Calculated properties

Ga3PAs2 (Cm, monoclinic), uniaxial strain ε = +1.2% along [001]
functional: GFN1-xTB (tight binding)
mean atomic volume: 23.6 Å³ per atom